DFT results

r2SCAN run on monoclinic Bi5Rh2O12 (C2/m, #12) finished: nearest neighbours (Rh–O) = 1.97 Å, nearest neighbours (Bi–O) = 2.33 Å